DFT results

Task: estimate the PBEsol (partly with r²SCAN force constants) + T-matrix and Boltzmann transport result for Li at the In position (Li_{In}) in cubic In₂O₃ (C2-symmetric In site, q = +1, 1 unpaired electron(s), no free-carrier scattering, 1×10²⁰ cm⁻³) (remark: the same calculation in r2SCAN missed its lab check on dopants that give free carriers; the defect's scattering is probably a little low; leaves out scattering by the defect's spin or reorientation).
Answer: drop in κ_lat at T = 300 K 30 % and extra thermal resistivity at T = 300 K 33 m K/kW

Task: estimate the PBEsol (partly with r²SCAN force constants) + T-matrix and Boltzmann transport result for As on Mg's site in MgO (space group Fm-3m) (neutral, 1 unpaired electron, 1e20 defects/cm³) (remark: the same calculation in r2SCAN missed its lab check; leaves out scattering by the defect's spin or reorientation).
Answer: drop in κ_lat at T = 300 K 34 % and extra thermal resistivity at T = 300 K 9.3 m K/kW

Task: estimate the PBEsol (partly with r²SCAN force constants) + T-matrix and Boltzmann transport result for K on In's site in ZnInGaO4 (space group R3m) (ordered model, charge -2, no free-carrier scattering, 1e20 defects/cm³, averaged over directions) (remark: the same calculation in r2SCAN missed its lab check on dopants that give free carriers; the defect's scattering is probably a little low; the real, disordered material conducts heat much less well; probably a little high, from the phonon mesh).
Answer: drop in κ_lat at T = 300 K 14 % and extra thermal resistivity at T = 300 K 6.9 m K/kW

Q: What does r²SCAN + T-matrix and Boltzmann transport give for Br at the O position (Br_{O}) in β-Ga₂O₃ (space group C2/m, monoclinic) (O site (CN = 3, two octahedral Ga neighbors), defect charge +1, defect density 1e20 cm^-3, carrier scattering of phonons excluded, mean over crystal directions) (remark: this method missed its lab check on dopants that give free carriers; the defect's scattering is probably a little low; probably a little high, from the phonon mesh)?
A: The drop in κ_lat at T = 300 K is 19 % and the extra thermal resistivity at T = 300 K is 12 m K/kW.

Task: estimate the HSE06 (partly with r²SCAN force constants) + T-matrix and Boltzmann transport result for Sr at the Zn position (Sr_{Zn}) in wurtzite ZnO (space group P6₃mc, hexagonal) (direction-averaged, at a neutral defect density of 1e20 cm^-3) (remark: the same calculation in r2SCAN missed its lab check).
Answer: drop in κ_lat at T = 300 K 38 % and extra thermal resistivity at T = 300 K 11 m K/kW

Q: What does HSE06 (partly with r²SCAN force constants) + T-matrix and Boltzmann transport give for W at the Ga position (W_{Ga}) in cubic GaAs (charge-neutral paramagnetic centers with 1 unpaired electron, N_def = 1×10^20 cm^-3) (remark: the same calculation in r2SCAN missed its lab check; leaves out scattering by the defect's spin or reorientation; from a small supercell, whose images affect the defect strongly; the force constants are rough)?
A: The drop in κ_lat at T = 300 K is 39 % and the extra thermal resistivity at T = 300 K is 14 m K/kW.

Task: estimate the HSE06 (partly with r²SCAN force constants) + T-matrix and Boltzmann transport result for Na in an interstitial position (Naᵢ) in beta-Si₃N₄ (direction-averaged, q = +1, n_def = 1e20 cm⁻³, carrier-phonon scattering not included) (remark: the same calculation in r2SCAN missed its lab check on dopants that give free carriers; the defect's scattering is probably a little low; this method makes the pure crystal's conductivity far too high; a defect's relative effect may be much too large; rough, as an atom is too loosely held to be harmonic).
Answer: drop in κ_lat at T = 300 K 26 %

Q: What does HSE06 (partly with r²SCAN force constants) + T-matrix and Boltzmann transport give for As at the O position (As_{O}) in wurtzite BeO (space group P6₃mc, hexagonal) (defect conc. 1E20/cm³, zero charge, 1 unpaired e⁻, directional avg.) (remark: the same calculation in r2SCAN missed its lab check; leaves out scattering by the defect's spin or reorientation; from a small supercell, whose images affect the defect strongly)?
A: The drop in κ_lat at T = 300 K is 67 % and the extra thermal resistivity at T = 300 K is 5.2 m K/kW.

Q: What does r²SCAN + T-matrix and Boltzmann transport give for Nb at the Ga position (Nb_{Ga}) in wurtzite GaN (space group P6₃mc, hexagonal) (1×10²⁰ defects per cm³ in the +1 charge state, 1 unpaired spin each, without phonon-carrier scattering, isotropic average) (remark: this method missed its lab check on dopants that give free carriers; the defect's scattering is probably a little low; leaves out scattering by the defect's spin or reorientation)?
A: The drop in κ_lat at T = 300 K is 57 % and the extra thermal resistivity at T = 300 K is 5.5 m K/kW.